DFT results

According to PBEsol, CaLaGe<sub>3</sub> [Fmmm, No. 69] has an E<sub>f</sub> of -0.69 eV atom⁻¹.